According to PBE, NbZn2 (Fd-3m, No. 227) has a bulk modulus K of 142 GPa. At the MACE-MPA-0 (machine-learned potential) level, LiBiO3 (lithium bismuthate) (R3c, No. 161) shows a bulk modulus K of 80 GPa.